DFT-r2SCAN run on Ba₈Pd₅Au (I4̄, #82) finished: plasma frequency = 1.96 eV, Fermi-surface rms average of v_F = 2.55 ×10⁵ m/s, electrical resistivity times electron MFP = 39.1 ×10⁻¹⁶ Ω m², plasma frequency along the direction where it is lowest = 1.95 eV, maximum plasma frequency = 1.96 eV, resistivity–mean free path product along the best axis = 39.0 ×10⁻¹⁶ Ω m²
DFT-r2SCAN run on Ba₂Au₃Zn₄Ga (P4̄m2, #115) finished: plasma frequency = 4.09 eV, Fermi-surface rms average of v_F = 5.59 ×10⁵ m/s, electrical resistivity times electron MFP = 18.3 ×10⁻¹⁶ Ω m², plasma frequency along the direction where it is lowest = 2.95 eV, maximum plasma frequency = 4.55 eV, resistivity–mean free path product along the best axis = 14.7 ×10⁻¹⁶ Ω m²
DFT-r2SCAN run on ZnF₃ (R3̄c, #167) finished: plasma frequency = 1.61 eV, Fermi-surface rms average of v_F = 2.16 ×10⁵ m/s, electrical resistivity times electron MFP = 43.7 ×10⁻¹⁶ Ω m², plasma frequency along the direction where it is lowest = 1.54 eV, maximum plasma frequency = 1.74 eV, resistivity–mean free path product along the best axis = 38.1 ×10⁻¹⁶ Ω m²
DFT-r2SCAN run on ScFeOs (Imma, #74) finished: plasma frequency = 4.08 eV, Fermi-surface rms average of v_F = 4.69 ×10⁵ m/s, electrical resistivity times electron MFP = 14.6 ×10⁻¹⁶ Ω m², plasma frequency along the direction where it is lowest = 3.44 eV, maximum plasma frequency = 5.03 eV, resistivity–mean free path product along the best axis = 10.4 ×10⁻¹⁶ Ω m²